First-principles data

WCoP (Pnma, orthorhombic) by r2SCAN => E_form -0.4 eV/atom
NaNiF₅ (C2/c, monoclinic) by r2SCAN => mass density 3.36 g/cc, atomization energy per atom 3.51 eV/atom
CN|Ge4|H with 15×10¹² electrons per cm² by Quantum ESPRESSO (PBE, charged gate) => Stark shift of Eg -9 meV
crystal of GaAs with magnesium doping of 10^16.4 per cm³, thermally annealed at 400 °C following 500 °C growth at anion share 0.2 under hydrogen at 10^−1 bar by our DFT code (r²SCAN) => log10 of the p-type carrier density in 1/cm³ 16.39, supersaturation Δμ -0.447 eV
ScOBr (P4/nmm, tetragonal) by HSE06+D3 => net magnetization 0.0 μB per atom
YAgSi (Pnma) by PBEsol => net magnetization 0.0 μB per atom
PdBe₂ (I4/mmm, tetragonal) by r2SCAN => net magnetization 0.0 μB per atom
Cs₂NaTlF₆ (Fm3̄m, cubic) by optB86b-vdW => mass density 5.49 g/cc, E_compound − E_competing phases -41 meV/atom
AcPd2Al (Pnma) by r2SCAN => mass density 9.10 g/cc, E_compound − E_competing phases 30 meV/atom, atomization energy per atom 4.70 eV/atom, DOS at the Fermi level 0.49 per eV per atom
BaGaGeH (P3m1, trigonal), (101̄1) facet by r²SCAN+rVV10 (remark: may be polar) => γ_surf 0.9 J/m^2
LuNiC₂ (Amm2, orthorhombic) by r²SCAN+rVV10 => mass density 9.46 g/cc, E_compound − E_competing phases -52 meV/atom, atomization energy per atom 6.67 eV/atom, DOS at the Fermi level 0.22 per eV per atom
ThFeH₆ (R3̄m, rhombohedral) by r2SCAN => mass density 7.35 g/cc, E_compound − E_competing phases 102 meV/atom, atomization energy per atom 3.39 eV/atom
K₂Cu₅Te₅ (Cmcm, orthorhombic) by r²SCAN+rVV10 => mass density 5.70 g/cc, E_compound − E_competing phases -2 meV/atom, atomization energy per atom 3.34 eV/atom, DOS at the Fermi level 0.19 per eV per atom
Mg-doped GaP (5×10¹⁶ cm⁻³) under +0.28% strain by VASP (r²SCAN) => Eb 48.0 meV, RMS radius 2.41 nm, T_freeze-out 146 K
Na₂SnO₃ (C2/c, monoclinic) by r2SCAN => incompressibility 94 GPa
diamond (111) terminated with 2/3 F and 1/3 H under −3% strain by PBEsol (remark: counted from the hydrogen-terminated face) => induced surface stress Δσs -1.51 N/m